Simulation summary

Sn5Ge2Si5 (space group Pmm2) by MS2 (remark: doubtful: it includes the strain energy of another functional's geometry) => heat of formation 0.15 eV atom⁻¹
Zr3O (space group P6322) by r2SCAN (remark: doubtful: it includes the strain energy of another functional's geometry) => heat of formation -1.55 eV atom⁻¹
ZrN (space group P-6m2) by PET-OMat-S (machine-learned potential) => heat of formation -1.43 eV atom⁻¹ [lab value: ZrN (Fm-3m): formation enthalpy = -87 kcal/mol (298 K)]
Lu4TiO4Se4 (space group C2/m) by r2SCAN (remark: doubtful: it includes the strain energy of another functional's geometry) => heat of formation -2.98 eV atom⁻¹
EuCo10Si2 (space group P4/nmm) by PBE+U => heat of formation -0.15 eV atom⁻¹
Cd4Ni2O7 (space group Cmce) by PBE+U => heat of formation -1.09 eV atom⁻¹
ScAgZr2O6 (space group I-42m) by RPBE (remark: doubtful: it includes the strain energy of another functional's geometry) => heat of formation -2.56 eV atom⁻¹
NiMo3 (space group P2/m) by MACE-MPA-0 (machine-learned potential) => heat of formation 0.12 eV atom⁻¹
ReSSe (space group R3m) by PBE+D3(BJ) => heat of formation -0.25 eV atom⁻¹
ScVAlAs (space group Pm) by PET-OMat-S (machine-learned potential) => heat of formation -0.38 eV atom⁻¹
MnCoB2 (space group I-4m2) by PBEsol => heat of formation -0.49 eV atom⁻¹
TaW5N6 (space group Pm) by PET-OMat-S (machine-learned potential) => heat of formation -0.38 eV atom⁻¹
AlNbAs2Cl2 (space group P2/m) by PBE+D3(BJ) => heat of formation -0.49 eV atom⁻¹
HfSnTi2O8 (space group P2) by PBE => heat of formation -2.74 eV atom⁻¹
LaAlO3 (space group P3m1) by PBE => heat of formation -2.74 eV atom⁻¹ [lab value: LaAlO3 (perovskite, R-3c): formation enthalpy = -1801.6 kJ/mol, or -3.7345 eV/atom (298 K)]
Li3Fe2NiO6 (space group C2/m) by PBE+U => heat of formation -1.80 eV atom⁻¹
CaMg2AsBi (space group P3m1) by LDA => heat of formation -0.78 eV atom⁻¹
ZnSnPBi (space group Pmm2) by MACE-MPA-0 (machine-learned potential) => heat of formation 0.02 eV atom⁻¹
ordered PbS0.8Se0.2 (space group I-4m2) by SCAN (remark: doubtful: it includes the strain energy of another functional's geometry) => heat of formation -0.37 eV atom⁻¹
Cu2MgSiO4 (space group P-3m1) by PBE => heat of formation -1.33 eV atom⁻¹
CoAs (space group P63mc) by PBEsol => heat of formation 0.02 eV atom⁻¹ [lab value: CoAs (Pnma): formation enthalpy = -40.6 kJ/mol (298.15 K)]
TaNbO5 (space group Pmm2) by LDA (remark: doubtful: it includes the strain energy of another functional's geometry) => heat of formation -3.10 eV atom⁻¹
ordered Ta0.5Nb0.5C (space group P-6) by revPBE => heat of formation -0.16 eV atom⁻¹
LiBiZr2O6 (space group P4/mmm) by revPBE (remark: doubtful: it includes the strain energy of another functional's geometry) => heat of formation -2.44 eV atom⁻¹